{"formula": "gas-phase reaction AlH2(N(CH3)2) → AlH2(CH3NCH2) + H", "xc": "a collision-limit estimate on ωB97M(2)//PBE0-D3(BJ) with Lindemann falloff", "remark": "not checked against measurements", "log k upper limit (base 10, k in s⁻¹) at 300 °C and 100 Pa N₂": -17.3}
{"formula": "gas-phase reaction Al(C2H5)2Cl → Al(C2H5)Cl + C2H5", "xc": "a collision-limit estimate on ωB97M(2)//PBE0-D3(BJ) with Lindemann falloff", "remark": "not checked against measurements", "log k upper limit (base 10, k in s⁻¹) at 300 °C and 100 Pa N₂": -9.6}
{"formula": "the gas-phase reaction Al(CH3CH(CH2)CH3)2Br → Al(CH3CH(CH2)CH3)2 + Br", "xc": "a collision-limit estimate on ωB97M-V//PBE0-D3(BJ) with Lindemann falloff", "remark": "not checked against measurements", "log k upper limit (base 10, k in s⁻¹) at 300 °C and 100 Pa N₂": -24.1}
{"formula": "gas-phase reaction Rh(C2H4)2Cp → Rh(C2H4)2 + Cp", "xc": "a collision-limit estimate on ωB97M-V//PBE0-D3(BJ) with Lindemann falloff", "remark": "not checked against measurements; unsure, as CCSD(T) disagrees", "log k upper limit (base 10, k in s⁻¹) at 300 °C and 100 Pa N₂": -9.9}
{"formula": "gas-phase reaction AlH2(EtCp) → AlH(EtCp) + H", "xc": "a collision-limit estimate on CCSD(T)//PBE0-D3(BJ) with Lindemann falloff", "remark": "not checked against measurements", "log k upper limit (base 10, k in s⁻¹) at 300 °C and 100 Pa N₂": -14.0}
{"formula": "gas-phase reaction PhEt → cyclo[C(CHCH3)CHCHCHCHCH] + H", "case": "PhEt: ethylbenzene", "xc": "a collision-limit estimate on r2SCAN-D4//PBE0-D3(BJ) with Lindemann falloff", "remark": "not checked against measurements", "log k upper limit (base 10, k in s⁻¹) at 300 °C and 100 Pa N₂": -13.8}
{"formula": "gas-phase reaction SiF3CH3 → SiF3CH2 + H", "xc": "a collision-limit estimate on PBE0-D3(BJ) with Lindemann falloff", "remark": "not checked against measurements", "log k upper limit (base 10, k in s⁻¹) at 300 °C and 100 Pa N₂": -20.6}
{"formula": "gas-phase reaction Al(MeCp)I2 → Al(MeCp)I + I", "xc": "a collision-limit estimate on CCSD(T)//PBE0-D3(BJ) with Lindemann falloff", "remark": "not checked against measurements", "log k upper limit (base 10, k in s⁻¹) at 300 °C and 100 Pa N₂": -11.9}